{"compound": "Zn2Ga2O5", "space_group": "R3m", "method": "SevenNet-l3i5 (machine-learned potential)", "V/N [Å^3/atom]": 11.4}
{"compound": "InSnIBr2", "space_group": "C2/m", "method": "r2SCAN+SOC", "E_form [eV atom⁻¹]": -0.80}
{"compound": "Tl2Al2SSe3", "space_group": "#156", "system": "-3% biaxial strain in the (0001) plane, other dimensions held", "method": "HISS", "calculated direct gap E_g,dir [eV]": 1.872, "strain energy E_s [meV atom⁻¹]": 20.15, "⟨σ_∥⟩ (tension positive) [GPa]": -5.052}
{"compound": "Au2Pd3Y", "space_group": "#65", "method": "r2SCAN", "unit-cell edge length a [angstrom]": 5.361, "unit cell dimension b [angstrom]": 9.277, "cell parameter along the c axis [angstrom]": 4.508, "ρ [g/cm3]": 11.88, "mean NN distance [angstrom]": 2.766, "average distance d_avg from Y to the 6 nearest atoms [angstrom]": 3.094}
{"compound": "tetragonal BaO2", "system": "+1.5% uniaxial strain along [110], other dimensions held", "method": "HSE06", "mean NN distance [angstrom]": 1.878, "shortest bond length from O to its first coordination sphere [angstrom]": 1.469, "longest O–X distance (X = first-shell neighbor) [angstrom]": 1.469}
{"compound": "Ga4AlN5", "space_group": "I-4m2", "method": "r2SCAN", "lowest zone-center optical phonon frequency (negative if imaginary) [cm^-1]": 133.2}
{"compound": "ordered In0.75Ga0.25N", "space_group": "#121", "system": "+2% biaxial strain in the (001) plane", "method": "B3LYP", "calculated direct gap E_g,dir [eV]": 1.173}
{"compound": "Ag3Au", "space_group": "#139", "method": "PBEsol", "V/N [Å^3/atom]": 16.7}
{"compound": "Nb3TaAs2P2", "space_group": "#8", "system": "-3.6% biaxial strain in the (001) plane", "method": "WC", "strain energy E_s [meV atom⁻¹]": 41.73, "⟨σ_∥⟩ (tension positive) [GPa]": -11.78}
{"compound": "W3Ti3Si4", "space_group": "#38", "method": "HISS", "density of states N(E) averaged over approximately E_F ± 0.2 eV [states/eV per atom]": 0.416}
{"compound": "Hf2Se4IBr3", "space_group": "#1", "method": "r2SCAN+D3(BJ)-ATM", "V/N [Å^3/atom]": 28.9}
{"compound": "SnZrRa2O6", "space_group": "#225", "method": "r2SCAN+D3(BJ)", "remark": "doubtful", "direction-averaged hole mass m_h (harmonic mean) [m_0]": 1.324}
{"compound": "Ta5WN6", "space_group": "P-6", "method": "PET-OMAD-S (machine-learned potential)", "remark": "without LO-TO splitting", "top zone-centre optical mode [cm^-1]": 710}
{"compound": "CaCs2Te2", "space_group": "#72", "method": "r2SCAN", "lowest zone-center optical phonon frequency (negative if imaginary) [cm^-1]": 32.76, "average high-frequency dielectric constant": 3.624, "long-wavelength index of refraction (isotropic average)": 1.904}
{"compound": "Ru3Ti5", "space_group": "#123", "method": "r2SCAN", "V/N [Å^3/atom]": 14.9}
{"compound": "AlB5N6", "space_group": "#156", "system": "at 10 GPa", "method": "PBEsol", "calculated direct gap E_g,dir [eV]": 4.363}
{"compound": "SrMg3", "space_group": "#225", "method": "vdW-DF", "density of states N(E) averaged over approximately E_F ± 0.2 eV [states/eV per atom]": 0.679, "mean magnitude of the group velocity on the Fermi surface [10⁵ m/s]": 5.491}
{"compound": "Al5NbTi2", "space_group": "#139", "method": "r2SCAN", "ρ [g/cm3]": 4.239, "mean NN distance [angstrom]": 2.759, "unit-cell edge length a [angstrom]": 3.931, "cell parameter along the c axis [angstrom]": 16.40, "Nb-site bond length averaged over the 12 nearest neighbours [angstrom]": 2.837}
{"compound": "TaHf2Se3Te3", "space_group": "#156", "system": "-1.5% biaxial strain in the (0001) plane", "method": "rVV10", "remark": "without LO-TO splitting", "top zone-centre optical mode [cm^-1]": 220}
{"compound": "double perovskite La2MgGeO6", "system": "at 20 GPa", "method": "LDA", "V/N [Å^3/atom]": 10.4}
{"compound": "GaNb2Sb3", "space_group": "#115", "method": "OFR2", "density of states N(E) averaged over approximately E_F ± 0.2 eV [states/eV per atom]": 0.286}
{"compound": "Ga3GdO6", "space_group": "#146", "system": "+1.2% uniaxial strain along [0001]", "method": "PBEsol+SOC", "magnetic moment per atom [μ_B/atom]": 0.70}
{"compound": "Li2KP", "space_group": "#160", "method": "PBEsol", "V/N [Å^3/atom]": 23.1}
{"compound": "Al3Ga2BiAs6", "space_group": "#156", "system": "on the lattice of InGa2Al3As6", "method": "r2SCAN", "lowest zone-center optical phonon frequency (negative if imaginary) [cm^-1]": -35.40}